Computed values

* RbAlHf₂O₆ (P4/mmm): DFT (PBE) (remark: doubtful) harmonic average of the effective mass of holes over crystal directions 2.696 m₀
* Ge3SnSi2N8 (P1): DFT-LDA (remark: doubtful) harmonic average of the effective mass of holes over crystal directions 1.317 m₀
* HfWO₅ (Pmc2₁): PBE+U (remark: doubtful) harmonic average of the effective mass of holes over crystal directions 2.846 m₀
* Ga₄AlSbAs₄ (Cm): r2SCAN meta-GGA harmonic average of the effective mass of holes over crystal directions 0.261 m₀, excess enthalpy over a mechanical mixture of Imm2 Ga₄AlSb₅ and Imm2 Ga₄AlAs₅ 11.55 meV/atom